DFT results

Within HSE06 hybrid DFT, a Ga vacancy near the Si3N4/Al0.25Ga0.75N interface, polar faces (d = 3.9 Å from interface 2 into Al0.25Ga0.75N, (000-1) N-face of Al0.25Ga0.75N abutting Si3N4, NN: 4 N) (remark: one site in one model; this method missed its lab check) is found to have an isotropic N-14 hyperfine coupling of the atom with the most spin (charge state +1) of 8.5 MHz.